DFT results

Task: estimate the r²SCAN result for KSc(SeO4)2 [C2/m].
Answer: average Bader volume of K 20.7 Å³, average Bader volume of Sc 8.4 Å³, average Bader volume of Se 8.4 Å³ and average Bader volume of O 17.3 Å³

Q: What does r²SCAN give for Ag4Zn5Al2 [P2/m]?
A: The ρλ along the worst axis is 15.1 ×10⁻¹⁶ Ω m².

Task: estimate the r²SCAN result for Y7SiS5 [Cmcm].
Answer: volume per atom 22.4 Å³ per atom

Task: estimate the r²SCAN result for La4AgAl [P2_1/m].
Answer: calculated bandgap energy 0.00 eV

Q: What does r2SCAN+U give for MgFe2O4 [Cmcm]?
A: The hole effective mass along the c axis is 2.4 mₑ, the effective mass of holes in the b direction is 2.9 mₑ and the hole eff. mass (a direction) is 4.8 mₑ.

Task: estimate the r2SCAN+U result for CaNiTi2O6 [C2/c].
Answer: site-resolved magnetic moment (Ni) 1.68 μB

Q: What does r²SCAN give for Ca2Au3Sb [Pmm2]?
A: The wavelength of the dip in reflectivity is 560 nm and the dip reflectivity R_dip is 38 %.

Q: What does r²SCAN give for Nb2Pd9Te [P4/mmm]?
A: The bare conduction-electron plasma energy E_p is 2.72 eV, the lowest principal unscreened plasma frequency is 2.10 eV, the first (lowest) plasmon energy is 11.71 eV, the fraction of incident sunlight absorbed by an opaque specimen is 40 %, the daylight transmittance of a 10 nm film is 14 % and the width of the photon-energy range with hyperbolic dispersion is 0.00 eV.